First-principles data

Formula & Space group & Theory & Remark & Energy of formation [eV per atom] \\
\hline
GaInSe2Te & No. 8 & DFT-LDA & doubtful: it includes the strain energy of another functional's geometry & -0.33 \\